Calculations on an O vacancy near the interface of orthorhombic HfO2(100) on amorphous Al2O3 (1.9 Å into the amorphous Al2O3 from interface 2, at a site bonded to 3 Al) with DFT-HSE06 (remark: one site in one model; this method missed its lab check) yield an isotropic Al-27 hyperfine coupling of the atom with the most spin (charge state +1) of 644.6 MHz. Calculations on an As vacancy near the interface of In₀.₅Al₀.₅As strained in-plane to the In₀.₅Ga₀.₅As(001) lattice (8.1 Å from interface 2 on the In₀.₅Al₀.₅As side, at a site with 2 Al and 2 In nearest neighbours) with DFT-HSE06 (remark: one site in one model; this method missed its lab check) yield an isotropic Al-27 hyperfine coupling of the atom with the most spin (charge state 0) of 451.8 MHz. Calculations on an oxygen vacancy with H added, close to the interface between Al₂O₃ and As-terminated In₀.₅Ga₀.₅As(001) (2.8 Å from the upper As-terminated (001) face of In₀.₅Ga₀.₅As, interface 1, into amorphous Al₂O₃) with DFT-HSE06 (remark: one site in one model; this method missed its lab check) yield an isotropic Al-27 hyperfine coupling of the atom with the most spin (charge state 0) of 760.6 MHz. Calculations on an O vacancy near the interface of amorphous Al₂O₃ on monolayer WSe₂ (layer: amorphous Al₂O₃, distance from interface 1: 2.1 Å, bonded atoms: 3 Al) with HSE06+D3(BJ) (remark: one site in one model; this method missed its lab check) yield an isotropic Al-27 hyperfine coupling of the atom with the most spin (charge state +1) of 883.2 MHz.